MACE-MPA-0 (machine-learned potential) predicts that rhombohedral NbTaCo$_{3}$Ir [R3m] has an elastic stiffness c44 of 99.64 GPa, an isotropic Poisson ratio (VRH) of 0.340, a polycrystalline longitudinal sound velocity of 5.535 km s⁻¹, a speed of sound (shear waves, polycrystal) of 2.725 km s⁻¹ and a Debye temperature from elastic constants of 382.1 K.

LAK predicts that cubic TiCuNiGa [F-43m] has a density of states N(E) averaged over approximately E$_{F}$ ± 0.2 eV of 0.429 states/eV per atom and an average band velocity magnitude at E$_{F}$ of 3.292 10⁵ m/s.